Computed values

Task: estimate the PBE result for an atomically thin sheet of PdPtS₂Se₂ (+2.25% uniaxial strain along the shortest lattice vector, other dimensions fixed).
Answer: ionization potential 5.37 eV

Q: What does PBEsol give for an atomically thin sheet of Bi₂GeTe₄?
A: The ionization potential is 5.15 eV.

Q: What does PBEsol give for an atomically thin sheet of HfSSe (in-plane strain: +1%, biaxial)?
A: The ionization potential is 5.78 eV.

Task: estimate the SCAN result for an atomically thin sheet of GaS.
Answer: ionization potential 6.46 eV

Q: What does HSE06 give for a sheet of GeSnS2Se2?
A: The ionization potential is 6.31 eV.

Q: What does LDA give for an atomically thin sheet of S₈Sn₃Zr (+1.5% in-plane uniaxial strain perpendicular to the shortest lattice vector, other dimensions fixed)?
A: The ionization potential is 6.78 eV.

Q: What does HSE06@PBE give for a sheet of Sb4Se3Te3 (+1.5% biaxial strain in its plane)?
A: The ionization potential is 5.38 eV.

Q: What does r2SCAN give for a sheet of TiPt2S2Se4 (-2% uniaxial strain along a shortest lattice vector) (remark: doubtful)?
A: The ionization potential is 5.65 eV.

Q: What does HSEsol give for an atomically thin sheet of OSn?
A: The ionization potential is 6.08 eV.

Task: estimate the PBE result for an atomically thin sheet of Bi₂SnTe₄.
Answer: ionization potential 5.14 eV

Task: estimate the LDA+U result for an atomically thin sheet of ClINi (in-plane strain: -0.5%, biaxial) (remark: doubtful).
Answer: ionization potential 6.14 eV

Q: What does PBE give for an atomically thin sheet of ordered W₀.₅Mo₀.₅S₂ (in-plane strain: -0.5%, biaxial)?
A: The ionization potential is 5.79 eV.

Task: estimate the HSE06 result for an atomically thin sheet of CdCl₂.
Answer: ionization potential 8.90 eV

Q: What does HSE06@PBE give for an atomically thin sheet of BiS₆Sb₃ (in the BiSb₃Se₆ lattice) (remark: doubtful)?
A: The ionization potential is 6.33 eV.

Task: estimate the HSEsol result for a sheet of CrPCl (+1% uniaxial strain in its plane, at right angles to a shortest lattice vector) (remark: doubtful).
Answer: ionization potential 6.98 eV

Task: estimate the PBE result for an atomically thin sheet of ordered GeAs₀.₅P₀.₅ (in-plane strain: +4.5%, biaxial) (remark: doubtful).
Answer: ionization potential 5.32 eV

Q: What does PBEsol give for an atomically thin sheet of ordered SnS₁.₅Se₀.₅ (remark: doubtful)?
A: The ionization potential is 6.24 eV.

Task: estimate the PBEsol result for a sheet of GaTe (+3% biaxial strain in its plane).
Answer: ionization potential 5.25 eV

Q: What does HSE06@PBE give for an atomically thin sheet of ordered SnS₁.₂₅Se₀.₇₅ (in-plane strain: +1.2%, biaxial) (remark: doubtful)?
A: The ionization potential is 6.69 eV.

Q: What does PW91+SOC give for an atomically thin sheet of AsBi₃Se₆ (remark: doubtful)?
A: The ionization potential is 5.78 eV.

Q: What does r2SCAN give for an atomically thin sheet of AuCuF₂O₄?
A: The ionization potential is 7.31 eV.

Task: estimate the LDA result for an atomically thin sheet of Se₃Zr (in-plane strain: +0.8%, biaxial).
Answer: ionization potential 5.43 eV

Task: estimate the HSE06@PBE result for a sheet of GeSb2Se2Te2 (+3.6% biaxial strain in its plane) (remark: doubtful: the step to a band edge, which was taken from another method's bands, may not hold here).
Answer: ionization potential 6.27 eV

Q: What does HSE06 give for an atomically thin sheet of Cl₂NiO₈ (in-plane strain: +1%, biaxial)?
A: The ionization potential is 9.98 eV.